## a free-standing (111) film of 5 cation layers cut from monoclinic (P21/c) HfO2, at -1.5% biaxial strain, bare
r2SCAN+rVV10 results
remark: not checked against measurements; the k-mesh can miss a band edge
electron affinity (from the bulk band edge, mean of both faces): 2.82 eV